Computed values

Ta4SnAs5 (C2/m); r2SCAN+rVV10; enthalpy of formation -0.5 eV/atom
Cu<sub>4</sub>Fe<sub>2</sub>O<sub>5</sub> (C2); DFT-HSE06; enthalpy of formation -1.0 eV/atom
Ti<sub>2</sub>TaC (P6<sub>3</sub>/mmc); DFT-r2SCAN; enthalpy of formation -0.5 eV/atom
ScBeCF (P6<sub>3</sub>mc); DFT-r2SCAN; enthalpy of formation -1.7 eV/atom
TlGaSe<sub>2</sub> (I4/mcm); r2SCAN+rVV10; enthalpy of formation -0.7 eV/atom
Sr<sub>3</sub>HfO<sub>5</sub> (P-4n2); DFT-r2SCAN; enthalpy of formation -3.3 eV/atom
Zr<sub>4</sub>MnBi<sub>2</sub> (I4/mcm); DFT-r2SCAN; enthalpy of formation -0.4 eV/atom
MgPtSn2 (P-3m1); DFT-r2SCAN; enthalpy of formation -0.4 eV/atom
AgNO3 (Cmcm), no spin; r2SCAN+U+rVV10; enthalpy of formation -0.3 eV/atom [measured: AgNO3 (Pbca): formation enthalpy -123.1 kJ/mol (298 K)]
GaTi<sub>2</sub>SiN<sub>5</sub> (P2<sub>1</sub>/c); DFT-r2SCAN; enthalpy of formation -1.3 eV/atom
MnNb<sub>2</sub>N<sub>3</sub> (C2/m); DFT-r2SCAN; enthalpy of formation -1.0 eV/atom
LBO (LiB<sub>3</sub>O<sub>5</sub>); DFT-r2SCAN; enthalpy of formation -2.6 eV/atom [measured: formation enthalpy -2335.9 kJ/mol (orthorhombic, 298 K)]
InAsSe3 (Pmn21); r2SCAN+rVV10; enthalpy of formation -0.3 eV/atom
Pd<sub>2</sub>HfTaSe<sub>6</sub> (Cm), spin-paired calculation; r2SCAN+rVV10; enthalpy of formation -0.8 eV/atom
Cu3Co4O7 (R3m); DFT-r2SCAN; enthalpy of formation -1.1 eV/atom
HfZrSn<sub>2</sub>O<sub>6</sub> (Pc); r2SCAN+rVV10; enthalpy of formation -2.8 eV/atom